Simulation summary

formula & symmetry & system & functional & formation energy per atom [eV atom⁻¹] \\
\hline
MoNiCu$_{2}$ & No. 99 & - & PET-OMat-S (machine-learned potential) & 0.06 \\
Mn$_{3}$PtS$_{8}$ & No. 166 & free-standing 2D crystal, 1L & r²SCAN+rVV10 & -0.71 \\